Calculated properties

CaGeF6 in R-3 / r²SCAN / elastic stiffness constant C11 31.8 GPa / elastic stiffness constant C12 -13.8 GPa / elastic stiffness constant C13 13.1 GPa / elastic stiffness constant C33 51.5 GPa / elastic stiffness constant C44 35.3 GPa / elastic stiffness constant C14 -17.8 GPa
Mn3Nb2Hf in P4/mmm / r²SCAN / elastic stiffness constant C11 397 GPa / elastic stiffness constant C12 102 GPa / elastic stiffness constant C13 105 GPa / elastic stiffness constant C33 391 GPa / elastic stiffness constant C44 65.5 GPa / elastic stiffness constant C66 67.5 GPa
Pd5CuTe8 in F-43m / r²SCAN+rVV10 / elastic stiffness constant C11 101 GPa / elastic stiffness constant C12 70.2 GPa / elastic stiffness constant C44 17.8 GPa
Ca2Al3O8H3 in Cmce / r²SCAN / elastic stiffness constant C44 54.3 GPa / elastic stiffness constant C55 44.4 GPa / elastic stiffness constant C66 49.6 GPa
VBaF7 in P21/m / r²SCAN / elastic stiffness constant C46 -6.3 GPa
C3H4KN3OS3 in P-1 / r²SCAN+rVV10 / elastic stiffness constant C45 -3.6 GPa / elastic stiffness constant C46 -0.1 GPa / elastic stiffness constant C56 1.2 GPa
Ir2CoMo in Cmcm / r²SCAN / elastic stiffness constant C11 595 GPa / elastic stiffness constant C12 167 GPa / elastic stiffness constant C13 155 GPa / elastic stiffness constant C22 500 GPa / elastic stiffness constant C23 212 GPa / elastic stiffness constant C33 564 GPa
Ba3SrAg4 in Pmm2 / r²SCAN / elastic stiffness constant C44 15.5 GPa / elastic stiffness constant C55 12.4 GPa / elastic stiffness constant C66 13.7 GPa